Calculated properties

[r²SCAN+rVV10] CuCl (110) surface, top Cu atom (originally bonded to 3 Cl) carrying 1 acac (the surface has 1 Cl fewer), 1.60 nm² surface cell (remark: the whole slab distorted, so it may not be the real surface): Bader charge of the Cu atom = 0.70 e, total Bader charge of the ligands = -0.72 e, outward displacement of the Cu atom = 0.09 Å, length of the Cu atom's shortest bond to the surface = 2.24 Å, number of the Cu atom's remaining bonds to the surface = 2
[r²SCAN] yttrium aluminum garnet (Al5Y3O12), point defect Cu_Y (remark: this charge state isn't settled): Bader charge of the Cu atom (defect charge +3) = 1.32 e, Bader charge of the Cu atom (defect charge +1) = 1.30 e, Bader charge of the Cu atom (defect charge 0) = 1.29 e, Bader charge of the Cu atom (defect charge -1) = 1.17 e, Bader charge of the Cu atom (defect charge -2) = 0.71 e